DFT results

crystal & case & functional & C Bader charge q (ground state) [e] \\
\hline
baddeleyite-type HfO$_2$ & C$_{O}$–Y$_{Hf}$, charge +3, on the O site with 3 Hf at 2.04 to 2.14 Å, atom: C with 2 O at 1.29 to 1.30 Å, 1 Hf at 2.27 Å and 1 Y at 2.70 Å, part of the defect & r²SCAN & 1.08 \\